barium hexafluorosilicate in R-3m, No. 166 by hybrid DFT (HSE06) => calculated minimum vertical band gap 10.16 eV
Zn8S6TeSe in Pm by GW (G₀W₀@r2SCAN) => calculated minimum vertical band gap 3.153 eV
BeCu2SnS4 in I-42m by r2SCAN+SOC => calculated minimum vertical band gap 0.327 eV
CuAl2Se3I in Cm, at 4 GPa by v2-sregTM => calculated minimum vertical band gap 1.546 eV